First-principles data

low-density amorphous InGaZnO₄ (5.24 g/cm³), Zn atom (with a share of the trapped electrons; neighbours O at 1.92 and 1.94 Å; nearest metal Ga at 2.55 Å; 1.4 Å from the defect) at an O vacancy (charge 0; the missing O was bonded to 1 Ga and 2 Zn; nearest metals Zn at 1.4 Å, Zn at 1.6 Å, Ga at 1.6 Å, Zn at 3.5 Å and Ga at 3.6 Å) / LAK on r2SCAN geometries (remark: such values missed their lab check; a learned potential made the glass) / ⁶⁷Zn quadrupole coupling constant (C_Q) 44.6 MHz / asymmetry ηQ of the quadrupole coupling tensor 0.20